Simulation summary

crystal & system & functional & remark & result \\
\hline
an O vacancy near the interface of amorphous SiO2 on β-Ga2O3(-201) & 1.0 Å into the β-Ga2O3 from interface 1, at a site bonded to 3 Ga + 1 Si & HISS & one site in one model; a metastable level in HSE06; the same calculation in HSE06 missed its lab check & defect transition energy (+1/0) measured upward from the top of the β-Ga2O3 valence band 4.21 eV \\
C on O's site with added H near the interface of amorphous Al2O3 on β-Ga2O3(-201) & 0.8 Å on the β-Ga2O3 side of interface 1 & HSE06 & one site in one model; a metastable level; the passivant doesn't stay bonded at the defect; includes a wider rearrangement of the stack; an unsure charge correction; this method missed its lab check & defect transition energy (+5/+4) measured upward from the top of the β-Ga2O3 valence band 3.80 eV \\